Simulation summary

Within r2SCAN, GdCs3Sb2O6 (No. 164) (at T = 300 K) is found to have a median speed (heat carriers along the worst direction) of 1.2 km/s and a median lifetime (heat carriers along the worst direction) of 17 ps.
Within r2SCAN+rVV10, ottemannite tin sesquisulfide (at T = 300 K) is found to have a median speed (heat carriers along the worst direction) of 1.3 km/s and a median lifetime (heat carriers along the worst direction) of 18 ps.
Sm4N2S3 (C2/m) (at 300 K) was studied in r2SCAN, where its median speed (heat carriers along the best direction) equals 1.8 km/s and its median lifetime (heat carriers along the best direction) equals 17 ps.
BaCu(TeO3)2 (C2/c) (at 600 K) was studied in r2SCAN, where its median speed (heat carriers along the worst direction) equals 1.2 km/s and its median lifetime (heat carriers along the worst direction) equals 4.4 ps.